Simulation summary

We ran r2SCAN on Co-for-Si substitution at the (112)[1-10] symmetric tilt grain boundary in MoSi2 with the C11b structure (substitutional solute on the Si sublattice at the boundary plane, 0.82 nm²/solute) (remark: not checked against measurements; the solute relaxes over 1 Å off that site) and found that its solute binding energy relative to a substitutional site in bulk MoSi2, negative if bound is -1.10 eV.